Compound & Symmetry & Method & Result \\
\hline
BiVO4 & Cmcm & r²SCAN & electron mass (along a) 0.65 m_e; electron mass (along b) 1.2 m_e; electron mass (along c) 3.3 m_e \\
La12Mn3Al4Se28 & P1 & r²SCAN+rVV10 & volume 26.0 Å³/atom \\
ZrFeAl5 & P4/mmm & r²SCAN & field gradient Vzz (Zr) -3.26 ×10²¹ V/m²; field gradient's asymmetry (Zr) 0.00; quadrupole coupling size (Zr) 13.9 MHz; highest NQR line (Zr) 4.16 MHz; field gradient Vzz (Fe) 2.26 ×10²¹ V/m²; field gradient's asymmetry (Fe) 0.00 \\
orthorhombic Au$_3$Ag$_3$Cu$_2$ & Immm & r²SCAN & nearest neighbours (Cu–Au) 2.65 Å; nearest neighbours (Cu–Ag) 2.69 Å; nearest neighbours (Ag–Ag) 2.89 Å; nearest neighbours (Ag–Au) 2.90 Å \\
monoclinic BiSAt & P2$_1$/m & r²SCAN+rVV10 & mean electron effective mass 0.26 m_e \\
Rh2Au3Zn4 & P-3m1 & r²SCAN & formation energy -0.30 eV/atom \\
monoclinic Mn$_3$AgI$_8$ & C2/m & r²SCAN+U+rVV10 & sizes of spin moments (with spin-orbit coupling, Ag) 0.11 μB; sizes of spin moments (with spin-orbit coupling, Mn) 4.61 μB; net spin moment (with spin-orbit coupling) 14.23 μB per formula unit \\
tetragonal PdRbAsS$_4$ & I4/mcm & r²SCAN+rVV10 & distance to the next valence band 0.14 eV \\
triclinic C$_{12}$H$_{16}$BrNO$_3$ & P$\bar{1}$ & r²SCAN+rVV10 & mean Bader basin volume (C) 8.1 Å³; mean Bader basin volume (H) 6.4 Å³; mean Bader basin volume (O) 16.5 Å³; mean Bader basin volume (N) 11.5 Å³; mean Bader basin volume (Br) 34.0 Å³ \\
tetragonal IrMnSr$_2$O$_6$ & I4/m & r²SCAN+U & mean Bader charge (Sr) 1.63 e; mean Bader charge (Mn) 1.83 e; mean Bader charge (Ir) 2.02 e; mean Bader charge (O) -1.19 e \\
tetragonal SnZn$_2$Rh$_4$Co & P4/mmm & r²SCAN & unscreened plasma energy of free electrons 3.99 eV; least unscreened plasma energy over polarisations 3.80 eV; lowest plasmon 15.50 eV; sunlight absorbed by an opaque piece 42 %; daylight through a 10 nm film 20 %; width of hyperbolic range 0.00 eV \\
monoclinic ZnCo$_2$B & C2/m & r²SCAN & states at the Fermi level per eV per atom of its element (Co 3d) 0.87; states at the Fermi level per eV per atom of its element (Zn 3d) 0.013; states at the Fermi level per eV per atom of its element (B 2p) 0.14 \\
LaPt2Au4 & I4/mmm & r²SCAN & nearest neighbours (Pt–Pt) 2.74 Å; nearest neighbours (Au–Au) 2.76 Å; nearest neighbours (La–Au) 2.99 Å \\
LaYGe & I4/mmm & r²SCAN & calculated band gap 0.00 eV \\
triclinic Cr$_3$MgAc$_4$O$_{12}$ & P$\bar{1}$ & r²SCAN+U & mean Bader basin volume (Mg) 4.3 Å³; mean Bader basin volume (Cr) 7.1 Å³; mean Bader basin volume (Ac) 19.6 Å³; mean Bader basin volume (O) 11.8 Å³ \\
orthorhombic CdAgRbS$_2$ & Cmme & r²SCAN+rVV10 shifted to the HSE06 gap & onset of direct absorption at 1 per μm 3.32 eV; calculated onset above band gap 0.58 eV; onset of direct absorption at 10 per μm 3.82 eV; direct absorption at 589 nm 0.00 per μm; efficiency of an ideal solar cell 0.5 μm thick by direct absorption 2.2 % \\
monoclinic CoP$_4$O$_{11}$ & P2$_1$/c & r²SCAN+U & effective density of valence states at 300 K 6.7e+20 per cm³; distance to the next valence band of its spin 0.00 eV; distance to the valence top of the other spin 0.98 eV \\
TiF3 & Cmmm & HSE06 & calculated least direct gap 2.67 eV \\
orthorhombic Eu$_3$SiO$_6$ & Cmc2$_1$ & r²SCAN & resistivity times mean free path along worst axis 375 ×10⁻¹⁶ Ω m²; spin polarisation of current 100 % \\
ZrIrGa5 & P4/mmm & r²SCAN & bulk modulus 124 GPa \\
hexagonal GaMnSm$_3$S$_7$ & P6$_3$ & r²SCAN & electrons per atom (filled shells, S 3p) 4.7; band centre from the valence band top (filled shells, S 3p) -2.73 eV \\
fergusonite TaGdO$_4$ & C2/c & r²SCAN & elastic constant (C11) 278 GPa; elastic constant (C12) 81.2 GPa; elastic constant (C13) 141 GPa; elastic constant (C22) 231 GPa; elastic constant (C23) 103 GPa; elastic constant (C33) 289 GPa \\
monoclinic PuBiTl$_2$S$_4$ & P2/m & r²SCAN+rVV10 & electrons per atom (filled shells, Tl 6s) 1.9; band centre from the valence band top (filled shells, Tl 6s) -4.80 eV; electrons per atom (filled shells, Tl 6p) 0.9; electrons per atom (filled shells, Bi 6s) 2.0; band centre from the valence band top (filled shells, Bi 6s) -10.42 eV; electrons per atom (filled shells, Bi 6p) 2.1 \\
SmRu$_2$Si$_2$ & I4/mmm & r²SCAN & bulk modulus 151 GPa \\
tetragonal InIr$_4$Ti$_5$ & P4/mmm & r²SCAN & interband ε2 (3 eV) 22; interband ε2 (5 eV) 15 \\
monoclinic Pt$_8$Co$_2$V & C2/m & r²SCAN & volume 14.5 Å³/atom \\
monoclinic Al$_8$Cr$_3$ & C2/m & HSE06 & calculated band gap 0.00 eV \\
Y2MgPdO6 & R-3 & r²SCAN shifted to the HSE06 gap & onset of direct absorption at 1 per μm 3.89 eV; calculated onset above band gap 0.19 eV; onset of direct absorption at 10 per μm 4.22 eV; direct absorption at 589 nm 0.00 per μm; efficiency of an ideal solar cell 0.5 μm thick by direct absorption 0.2 % \\
HfPdSi & P21/m & r²SCAN & calculated band gap with spin-orbit coupling 0.00 eV \\
rhombohedral LuCsSe$_2$ & R$\bar{3}$m & HSE06 & calculated least direct gap 3.28 eV; calculated band gap with spin-orbit coupling 2.39 eV; calculated least direct gap with spin-orbit coupling 3.10 eV \\
orthorhombic CuBi$_2$KS$_4$ & Cmc2$_1$ & r²SCAN shifted to the HSE06 gap+SOC & refractive index at 589 nm (along a) 3.98; refractive index at 589 nm (along b) 3.83; refractive index at 589 nm (along c) 4.04 \\
rhombohedral GdScB$_2$O$_6$ & R$\bar{3}$ & r²SCAN & magnetisation 0.73 T \\